{"compound": "sublimation Ga2(C8H15N2)2(Me)4(s) → Ga2(C8H15N2)2(Me)4(g) (C8H15N2 has SMILES CC(C)(C)N=C1CCC[N-]1)", "system": "molecular solid, P21/c, 4 f.u. per primitive cell, assumed isostructural with the aluminum analogue", "method": "r2SCAN-D4//rev-vdW-DF2", "remark": "the same calculation in rev-vdW-DF2 missed its lab check on differences between like compounds", "static-lattice sublimation energy [kJ mol⁻¹]": 130.1, "molar enthalpy of sublimation at T = 298 K, taken as the electronic sublimation energy minus 2RT [kJ mol⁻¹]": 125.1, "D4 vdW part of the vibrationless sublimation energy [kJ mol⁻¹]": 92.3}
{"compound": "O-deficient, Er-doped monoclinic ZrO2 (P21/c), 18.8% of cation sites holding Er and 4.69% of O sites empty for charge neutrality", "system": "unstressed, disorder represented by a single Zr26Er6O61 quasirandom cell", "method": "DFT (PBEsol)", "remark": "not checked against measurements", "average high-frequency dielectric constant ε∞": 5.02}
{"compound": "IGZO", "space_group": "R3m, No. 160", "system": "Ir(Ga) center, using elemental reference phases for the atomic chemical potentials", "method": "HSE06 hybrid DFT", "remark": "a hybrid suits this metal reservoir poorly; not checked against measurements", "ΔEf(q = -1) with the Fermi energy at the VBM [eV]": 8.63}
{"compound": "polar Pca2₁ Hf0.5Zr0.5O2 containing Y on 6.25% of cation sites together with compensating O-site vacancies on 1.56% of O sites", "system": "(111)-oriented film at 0% biaxial strain, single Hf15Zr15Y2O63 special quasirandom structure", "method": "r2SCAN+rVV10", "volume/cation [Å3]": 33.88, "mean polar displacement of the anions from their fluorite sites [Å]": 0.271, "mean biaxial stress (tension positive) [GPa]": 0.2}
{"compound": "3C-SiC (F-43m) with Sn on 6.25% of the Si sites (3.0×10²¹ cm⁻³)", "system": "periodic array of neutral dopants, at the undoped r2SCAN lattice, no spin-orbit coupling", "method": "HSE06 on r2SCAN geometries", "remark": "not checked against measurements", "change in VBM energy due to doping, with the host atom cores as reference [eV]": 0.016, "valence-band-edge spectral weight after doping [%]": 91, "Sn character of the VBM [%]": 5.0, "conduction-band shift ΔEc relative to the undoped crystal, aligned at the host cores [eV]": 0.018, "spectral weight retained by the conduction band edge [%]": 96, "Sn-projected weight of the conduction-band edge [%]": 7.9}
{"compound": "O-deficient t-HfO2 (P42/nmc) with 3.12% of O sites vacant and uncompensated", "system": "lattice-matched to the (111) plane of the polar phase at -2% biaxial strain, in its own lowest-energy orientation, Hf32O62 supercell", "method": "r2SCAN+rVV10", "remark": "the tetragonal cell is distorted, and is tetragonal only on average", "mean Born effective charge on Hf atoms [e]": 5.02, "mean Born effective charge on O atoms [e]": -2.59}
{"compound": "3C-carborundum", "space_group": "F-43m, No. 216", "system": "Ag(Si) center", "method": "DD-RSH-CAM", "remark": "less sure for a partly filled d or f shell", "E(+/0) - E_VBM [eV]": 0.54, "E_CBM - E(+/0) [eV]": 1.91, "E(0/-) - E_VBM [eV]": 1.78, "E_CBM - E(0/-) [eV]": 0.66}
{"compound": "clean Mo(110) surface", "system": "reaction EtSH → SEt* + H* (by S-H scission; EtSH = ethanethiol), simulation cell cross-section 1.12 nm²", "method": "optB88-vdW//r2SCAN+rVV10", "remark": "not checked against measurements", "E(adsorbed products) − E(separated reactants) [eV]": -3.23}
{"compound": "α-AlF3(11-20)", "system": "ligand transfer F* + TiCl4 → Cl* + TiFCl3, which hands Cl to a top Al atom (originally bonded to 5 F), 1.39 nm² cell", "method": "HSE06-D3(BJ)//r2SCAN+rVV10", "remark": "not checked against measurements", "reaction energy from the separated reactants to the separated products [eV]": 0.04, "reaction energy to the adsorbed products, referenced to the separated reactants, excluding desorption [eV]": -1.46, "E_des of the gaseous product [eV]": 1.50}
{"compound": "substrate-free cubic CeO2 film (Fm-3m fluorite phase, (100) orientation, 5 cation layers)", "system": "uncovered surfaces", "method": "r2SCAN+rVV10", "remark": "not checked against measurements", "surface energy σ (mean of both faces) [J/m^2]": 1.91, "energy relative to the bulk cubic (fluorite, Fm-3m) phase [meV per cation]": 701.5, "vacuum-level difference ΔE_vac between the two sides (absolute value) [eV]": 0.01}
{"compound": "ZnEt2 on the adsorbate-free Al(111) surface", "system": "coverage 0.91 per nm², reacted: split into ZnC2H5 (on Al) and C2H5 (on Al), 1 Zn-C bond opened", "method": "rev-vdW-DF2", "remark": "the same calculation in r2SCAN+rVV10 missed its lab check; other products may be lower", "reactive adsorption energy from the gas (negative if exothermic) [eV]": -1.11}
{"compound": "amorphous In-Ga oxide (In:Ga = 1:2)", "system": "In atom (with a share of the trapped electrons; neighbours O at 2.11, 2.14, 2.14 and 2.60 Å; nearest metal In at 2.75 Å; 3.91 Å from the defect) at an O vacancy holding one H (charge -1; as H on metal; the missing O was bonded to 4 Ga; nearest metals Ga at 1.7 Å, Ga at 2.0 Å, Ga at 2.2 Å, Ga at 2.2 Å and Ga at 3.3 Å)", "method": "r2SCAN meta-GGA", "remark": "not checked against measurements; a learned potential made the glass; it may ionize in a larger cell; metals trap two of the electrons, and in HSE06 such forms are almost never as stable as charge +1; without the cell's charged background, about 0.2 eV higher per unit of positive charge; with the core hole its sign may differ", "initial-state indium 1s core-electron binding energy minus its mean value in the film without defects [eV]": -0.38, "initial-state In 1s core-level binding energy shift relative to the same atom in the defect-free structure [eV]": -0.34}